According to r2SCAN, HfRuN (space group P4/nmm) has a resistivity times mean free path, ρλ (along c) of 69.55 10⁻¹⁶ Ω m².